Relaxed structures from a DFT study of the aqueous cleavage of the Ti-N bond of Ti(OH)3-NHTi(OH)3 (a cluster model of the oxidised surface of a nitride of Ti) by Cl⁻; 3 further explicit waters

They can include metastable forms and fragments. Learned potentials proposed many of the starting structures.

An intermediate (1 Cl, 13 H, 1 N, 9 O and 2 Ti atoms, charge -1, singlet), relaxed in B3LYP-D4 in a continuum of water:
26
pbc="F F F"
O 1.922 2.696 -1.144
Ti 1.127 1.541 -0.253
O 0.119 2.175 1.25
O 2.517 0.781 0.874
N 1.087 -0.347 -1.26
Ti 0.179 -2.037 -0.363
O -1.465 -1.675 -1.225
O 1.775 -1.648 1.039
O 0.783 -3.37 -1.123
Cl -0.906 -2.771 1.701
O -2.795 0.48 -0.355
O -1.725 0.414 2.206
O -0.752 1.839 -1.32
H -2.426 -0.375 -0.699
H -0.33 3.032 1.211
H 3.438 0.889 0.596
H 2.066 -0.587 -1.444
H -1.788 -2.251 -1.932
H 1.589 -1.896 1.958
H 0.654 -0.247 -2.182
H 2.148 -0.695 1.05
H -2.55 0.468 0.601
H -1.363 -0.491 2.158
H -0.993 1.014 1.906
H -1.566 1.36 -0.969
H -0.745 1.701 -2.28

The products' complex (1 Cl, 13 H, 1 N, 9 O and 2 Ti atoms, charge -1, singlet), relaxed in B3LYP-D4 in a continuum of water:
26
pbc="F F F"
O 1.912 0.426 -0.466
Ti 1.288 0.978 1.303
O -0.774 1.587 -0.003
O 2.519 0.498 2.309
N -0.207 1.359 2.941
Ti -1.235 -1.498 -2.13
O -2.301 -3.045 -2.263
O -0.022 -2.319 -0.828
O -2.132 -0.367 -1.291
Cl -1.517 -0.946 -4.488
O 1.515 2.861 1.145
O 0.107 -0.876 1.32
O 0.587 -0.403 -2.482
H 2.759 -0.041 -0.478
H -0.526 2.213 -0.699
H 1.109 -0.056 -1.667
H 0.104 2.1 3.573
H -3.214 -3.018 -1.94
H -0.403 0.536 3.516
H 0.525 0.322 -3.12
H -0.323 -3.195 -0.543
H 2.198 3.282 1.686
H 0.301 -1.472 2.058
H -1.097 1.662 2.539
H -1.265 0.863 -0.473
H 0.091 -1.451 0.48

The reactants' complex (1 Cl, 13 H, 1 N, 9 O and 2 Ti atoms, charge -1, singlet), relaxed in B3LYP-D4 in a continuum of water:
26
pbc="F F F"
O 1.818 2.937 -1.613
Ti 1.008 1.855 -0.642
O 0.224 2.66 0.937
O 2.349 0.868 0.325
N 0.617 0.045 -1.683
Ti -0.595 -1.371 -0.672
O -2.14 -0.364 -1.134
O 1.232 -1.523 0.481
O -0.555 -2.634 -1.728
Cl 0.28 -2.012 3.432
O -0.981 0.254 1.445
O -1.415 -2.527 0.954
O -1.074 2.085 -1.331
H -0.554 -0.203 2.196
H 0.837 3.048 1.579
H 3.261 0.882 -0.001
H 1.516 -0.387 -1.912
H -2.646 -0.634 -1.916
H 1.097 -1.74 1.434
H 0.165 0.223 -2.584
H 1.749 -0.659 0.473
H -0.575 1.155 1.421
H -1.484 -3.477 0.768
H -0.976 -2.449 1.847
H -1.562 2.737 -0.804
H -1.595 1.232 -1.272
